We ran transition-state theory on HSE06-D3(BJ)//r2SCAN+rVV10 on the reaction O-[C3H9Si]* + MoOCl4 → O-MoCl4(O[C3H9Si])* at a full inhibitor layer of (dimethylamino)trimethylsilane (bound by SiMe3(NMe2) + H* → SiC3H9* + C2H7N; 2.8 per nm²) on amorphous SiO2 with 4.1 OH per nm² (1.45 nm² cell, gas at 10 Pa) (remark: not checked against measurements; one patch of a glass that a learned potential made; the slab has a lower form; with estimated vibrations) and found that its Arrhenius activation energy of the reaction from the adsorbed state (400 °C) is 2.05 eV, its log10 of the rate constant of the reaction from the adsorbed state in s⁻¹ (400 °C) is -3.7, its log10 of the reverse rate constant in s⁻¹ (400 °C) is 1.7 and its log10 of the forward rate per site in s⁻¹, ignoring the reverse reaction (400 °C) is -12.5.